Computed values

Compound, Space group, Theory, Remark, ΔEf [eV atom⁻¹], observed
HfMoN2, P-6m2, PBE, doubtful: it includes the strain energy of another functional's geometry, -1.08, -
WCrSi4, C2/m, PBE, doubtful: it includes the strain energy of another functional's geometry, -0.27, -
Si2CGe, Cm, PET-OMat-S (machine-learned potential), -, 0.18, -
In2Al2As2SbP, Pm, LDA, -, -0.27, -
LiAg2In2, R-3m, PET-MAD-S 1.6 (machine-learned potential), -, -0.15, -
Ti3CN2, Immm, PBEsol, -, -1.66, -
Co4HfZrSi4, C2/m, MACE-MPA-0 (machine-learned potential), -, -0.79, -
rocksalt magnesium monosulfide, Fm-3m, PBE, -, -1.45, formation enthalpy -351.6 kJ/mol (298 K)